Calculated properties

monoclinic NpTe₂Br₂ (space group C2/m) by r2SCAN+rVV10 => electron band mass 0.99 mₑ
tetragonal LiZnAsS₄ (space group I4̄) by DFT-r2SCAN => electron band mass 1.20 mₑ
orthorhombic Zr₂AtBr₅ (space group Amm2) by r2SCAN+rVV10 => electron band mass 1.50 mₑ
triclinic C₂₈H₁₈N₆ (space group P1̄) by r2SCAN+rVV10 => electron band mass 1.20 mₑ